* CH3CH(CH3)OH* → CH3CH(CH2)OH* + H* on Ru(0001) precovered with 1.3 cod nm⁻², 1.59 nm² cell, cod: 1,5-cyclooctadiene: rev-vdW-DF2 (remark: this method missed its lab check on clean surfaces' barriers; any barrier to entering the layer is left out) ETS relative to the gas-phase reactant -0.03 eV
* O2* → 2O* step on Ir(111) precovered with hexafluoroacetylacetonate (hfac) at 1.9 per nm², 1.61 nm² cell, hfac: hexafluoroacetylacetonate: RPBE//rev-vdW-DF2 (remark: any barrier to entering the layer is left out) ETS relative to the gas-phase reactant -0.41 eV
* dissociation of adsorbed Rh(CH2CHCH2)(CO)2 into adsorbed Rh(CH2CHCH)(CO)2 and H on O-precovered Rh(111) (7.9 O atoms per nm²), 1.01 nm² cell: rev-vdW-DF2 (remark: this method missed its lab check on clean surfaces' barriers; the barrier may be too high, as the path starts above the reactants' lowest state; the layer rearranges into a higher form than its reference, and a lower one may exist; the search may have missed a lower arrangement of the layer) ETS relative to the gas-phase reactant -0.45 eV, difference in gas-referenced transition-state energy between the covered and clean surfaces (covered − clean) 2.13 eV
* reaction Mo(PhEt)2* → Mo(PhEt)* + PhEt* on Mo(321) precovered with 0.6 PhEt per nm², 1.67 nm² cell, PhEt: ethylbenzene: optB88-vdW//rev-vdW-DF2 (remark: the same calculation in rev-vdW-DF2 missed its lab check on clean surfaces' barriers; any barrier to entering the layer is left out) ETS relative to the gas-phase reactant -5.06 eV